ωB97M-V/SMD//B3LYP-D4 with no outer waters gives the neutral complex [Ru(H2PO4)3(H2O)3] in water (octahedral, doublet, ligand bound by 3 phosphoryl O, protonated at phosphoryl O ×6; ligand, in any protonation state: phosphate) a lowest ruthenium–phosphoryl O Wiberg bond order of 0.44, a max WBI(Ru–O_phosphoryl) to the ligand of 0.47, a smallest Wiberg bond order among the Ru–OH2 bonds of 0.33 and a max. WBI(Ru–OH2) of 0.34.